OH-terminated amorphous HfO₂ (6.7 OH nm⁻²), tris(acetylacetonato)ruthenium adsorbed, A = 2.39 nm² per cell / transition-state theory on HSE06-D3(BJ)//r2SCAN+rVV10 (remark: not checked against measurements; one patch of a glass that a learned potential made) / activation energy for molecular desorption from the Arrhenius equation at 250 °C 1.75 eV / decadic logarithm of the molecular desorption rate constant in s⁻¹ at 150 °C 0.1 / decadic logarithm of the molecular desorption rate constant in s⁻¹ at 250 °C 4.1 / decadic logarithm of the molecular desorption rate constant in s⁻¹ at 350 °C 6.8 / decadic logarithm of the molecular desorption rate constant in s⁻¹ at 450 °C 8.7
amorphous SiO2 with 4.1 OH per nm², reaction O-[C3H9Si]* + Ta(NtBu)(NMe2)3 → O-Ta(NtBu)(NMe2)2* + [C3H9Si]NMe2 (Ta(NtBu)(NMe2)3 = (tert-butylimido)tris(dimethylamido)tantalum) at a full inhibitor layer of (dimethylamino)trimethylsilane (bound by SiMe3(NMe2) + H* → SiC3H9* + C2H7N; 2.8 per nm²), 1.45 nm² cell, gas at 10 Pa / transition-state theory on HSE06-D3(BJ)//r2SCAN+rVV10 (remark: not checked against measurements; from a constrained structure, not a true saddle; one patch of a glass that a learned potential made; the slab has a lower form; with estimated vibrations) / log10 of the net turnover frequency in s⁻¹ at 150 °C, neglecting competing reactions -29.8 / log10 of the net turnover frequency in s⁻¹ at 250 °C, neglecting competing reactions -24.9 / log10 of the net turnover frequency in s⁻¹ at 350 °C, neglecting competing reactions -21.6
bare W(110), reaction MoCl5 → MoCl4* + Cl* at a full inhibitor layer of (dimethylamino)dimethyl(3,3,3-trifluoropropyl)silane (bound by SiMe2(C2H4CF3)(NMe2) → SiC6H13NF3* + CH3*; 1.3 per nm²), less one molecule per cell,, 1.48 nm² cell / optB88-vdW//r2SCAN+rVV10 (remark: not checked against measurements; a higher saddle may lie on the way; an unconfirmed saddle) / transition-state energy relative to the separated reactants -5.67 eV / energy barrier with respect to the adsorbed state 0.10 eV / E_TS(inhibited) − E_TS(uninhibited), each at its best site 0.33 eV
bare TiN(100), reaction Mn(iPr-amd)2 → Mn(iPr-amd)* + iPr-amd* (Mn(iPr-amd)2 = bis(N,N'-diisopropylacetamidinato)manganese) at a full inhibitor layer of aniline (bound by aniline → C6H6N* + ½ H2; 4.5 per nm²), less one molecule per cell,, 1.78 nm² cell / optB88-vdW//r2SCAN+rVV10 (remark: not checked against measurements; a surface atom is drawn up, over an unknown barrier; the top may be a constrained point on the way into the layer) / transition-state energy relative to the separated reactants 3.54 eV / E_TS(inhibited) − E_TS(uninhibited), each at its best site 5.21 eV